Computed values

CaCuO2 (Cmmm) | r²SCAN | calculated energy band gap: 0.00 eV [experiment: CaCuO2 (P4/mmm): band gap = 1.5 eV]
NbPt4 (I4/m) | GGA-PBEsol | ΔHf: -0.54 eV/atom